First-principles data

| Crystal | Case | Theory | r_min(Ni–Se), charge state q = +1 [Å] | Ni dopant offset from the lattice site at q = +1 [Å] | r_min(Ni–Se), charge state q = 0 [Å] | Ni dopant offset from the lattice site at q = 0 [Å] | r_min(Ni–Se), charge state q = -1 [Å] | Ni dopant offset from the lattice site at q = -1 [Å] |
|---|---|---|---|---|---|---|---|---|
| 2H-MoSe₂ | nickel-for-molybdenum substitution | HSE | 2.33 | 0.42 | 2.31 | 0.62 | 2.30 | 0.64 |